pair of neutral Sr and Bi atoms in vacuum, spin-polarized (unrestricted), lowest state found by scalar-relativistic MP2 (remark: unlike r2SCAN's) -> net number of unpaired spins (0.45 Å apart) 7